zinc-blende GaN, Ga-site Cd (Cd<sub>Ga</sub>), substitution level 1/16 by DFT-HSE06 (remark: doubtful: it includes the strain energy of another functional's geometry) -> ΔE<sub>sub</sub> 4.71 eV
Nb<sub>3</sub>Te<sub>4</sub> in P6<sub>3</sub>/m, #176, Te-site Cl (Cl<sub>Te</sub>) (6-fold site), substitution level 1/16 by DFT-r2SCAN (remark: doubtful) -> ΔE<sub>sub</sub> -0.36 eV
MgCd6Te7 in Cm, Zn substituting for Cd (site 3 of 3), 1 in 12 by DFT-r2SCAN -> ΔE<sub>sub</sub> 0.09 eV
Ga<sub>3</sub>Al<sub>5</sub>P<sub>5</sub>Sb<sub>3</sub> in Pmm2, #25, Al-site Si (Si<sub>Al</sub>) (site 2 of 5), substitution level 1/10 by DFT (LDA) (remark: doubtful: it includes the strain energy of another functional's geometry) -> ΔE<sub>sub</sub> 1.31 eV
Ag3BiSe4 in C2/m, Sb substituting for Se (next to 4 Ag and 2 Bi), 1 in 16 by DFT-r2SCAN -> ΔE<sub>sub</sub> 0.75 eV
Ag2ZnSnSTe3 in Cm, Te-site As (site 2 of 2), 1 in every 12 substituted by DFT-PBEsol -> ΔE<sub>sub</sub> 0.64 eV
Ca<sub>3</sub>Al<sub>2</sub>P<sub>4</sub> in C2/c, #15, Al-site Pb (Pb<sub>Al</sub>), substitution level 1/8 by DFT-HSE06 -> ΔE<sub>sub</sub> 3.19 eV
Sc<sub>2</sub>Ge in P4/nmm, #129, Ge-site Bi (Bi<sub>Ge</sub>), substitution level 1/8 by PET-OMat-S (machine-learned potential) -> ΔE<sub>sub</sub> 0.46 eV